DFT results

In4GaPAs4 in Cm, (010) surface, 4.2 Å film by r2SCAN meta-GGA => electron affinity 3.49 eV
Ca2CoTeO6 in P21/c, (010) surface, 8.4 Å film by HSE06 hybrid DFT => electron affinity 4.76 eV